Simulation summary

With PBE+D4, we obtain for willemite-II silicon nitride (remark: doubtful: it includes the strain energy of another functional's geometry) a ΔE (vs. P31c phase) of 65.35 meV/atom.